When La2Rh3SnGe4 [P-4m2] is calculated with r2SCAN, the unscreened intraband plasma energy is 4.01 eV, the minimum unscreened plasma energy over polarizations is 1.85 eV, the lowest plasmon energy is 15.39 eV, the α_s (opaque sample) is 45 %, the T_lum (film thickness 10 nm) is 28 % and the width of the hyperbolic frequency range is 0.00 eV.
When Ca3Au8Sb [R3m, #160] is calculated with r2SCAN, the unscreened intraband plasma energy is 3.03 eV, the minimum unscreened plasma energy over polarizations is 2.30 eV, the lowest plasmon energy is 9.46 eV, the plasmonic figure of merit −ε′/ε″ at 633 nm is 0.44, the α_s (opaque sample) is 37 % and the T_lum (film thickness 10 nm) is 29 %.
We ran r2SCAN on CaRu2GaP [I4mm] and found that its unscreened intraband plasma energy is 2.54 eV, its minimum unscreened plasma energy over polarizations is 1.50 eV, its lowest plasmon energy is 19.14 eV, its α_s (opaque sample) is 50 %, its T_lum (film thickness 10 nm) is 29 % and its width of the hyperbolic frequency range is 0.00 eV.
We ran r2SCAN on Sc3MnRh4 [P4/mmm, #123] and found that its unscreened intraband plasma energy is 4.24 eV, its lowest plasmon energy is 10.43 eV, its plasmonic figure of merit −ε′/ε″ at 633 nm is 0.41, its α_s (opaque sample) is 41 %, its T_lum (film thickness 10 nm) is 39 % and its width of the hyperbolic frequency range is 0.00 eV.
We ran r2SCAN on RhIrGe2 [Pmn2_1, #31] and found that its unscreened intraband plasma energy is 4.70 eV, its minimum unscreened plasma energy over polarizations is 3.02 eV, its lowest plasmon energy is 20.92 eV, its α_s (opaque sample) is 51 %, its T_lum (film thickness 10 nm) is 26 % and its width of the hyperbolic frequency range is 0.26 eV.
We ran r2SCAN on CaLaZn2Ga2 [P-3m1, #164] and found that its unscreened intraband plasma energy is 3.97 eV, its minimum unscreened plasma energy over polarizations is 3.58 eV, its lowest plasmon energy is 12.69 eV, its plasmonic figure of merit −ε′/ε″ at 633 nm is 0.22, its α_s (opaque sample) is 42 % and its T_lum (film thickness 10 nm) is 30 %.
When Mg3Ir2PdIn3 [P-62m, #189] is calculated with r2SCAN, the unscreened intraband plasma energy is 5.00 eV, the minimum unscreened plasma energy over polarizations is 3.74 eV, the lowest plasmon energy is 13.82 eV, the plasmonic figure of merit −ε′/ε″ at 633 nm is 0.62, the α_s (opaque sample) is 34 % and the T_lum (film thickness 10 nm) is 34 %.
When Ir3Pd [I4/mmm, #139] is calculated with r2SCAN, the unscreened intraband plasma energy is 6.95 eV, the minimum unscreened plasma energy over polarizations is 5.06 eV, the plasmonic figure of merit −ε′/ε″ at 633 nm is 0.82, the α_s (opaque sample) is 20 %, the T_lum (film thickness 10 nm) is 9 % and the width of the hyperbolic frequency range is 0.00 eV.
When La4GaSiN [Cmcm, #63] is calculated with r2SCAN, the unscreened intraband plasma energy is 1.78 eV, the minimum unscreened plasma energy over polarizations is 1.71 eV, the lowest plasmon energy is 11.65 eV, the α_s (opaque sample) is 51 %, the T_lum (film thickness 10 nm) is 32 % and the width of the hyperbolic frequency range is 0.00 eV.
We ran r2SCAN on La2Ni3OsSi4 [P-4m2, #115] and found that its unscreened intraband plasma energy is 3.57 eV, its minimum unscreened plasma energy over polarizations is 1.60 eV, its lowest plasmon energy is 15.89 eV, its α_s (opaque sample) is 46 %, its T_lum (film thickness 10 nm) is 26 % and its width of the hyperbolic frequency range is 0.00 eV.
When AgGa4Al3 [C2/m, #12] is calculated with r2SCAN, the unscreened intraband plasma energy is 9.18 eV, the minimum unscreened plasma energy over polarizations is 8.39 eV, the lowest plasmon energy is 14.19 eV, the plasmonic figure of merit −ε′/ε″ at 633 nm is 1.6, the α_s (opaque sample) is 13 % and the T_lum (film thickness 10 nm) is 10 %.
When Hf4NbC5 [R-3m, #166] is calculated with r2SCAN, the unscreened intraband plasma energy is 4.06 eV, the minimum unscreened plasma energy over polarizations is 3.71 eV, the lowest plasmon energy is 21.83 eV, the α_s (opaque sample) is 53 %, the T_lum (film thickness 10 nm) is 33 % and the width of the hyperbolic frequency range is 0.00 eV.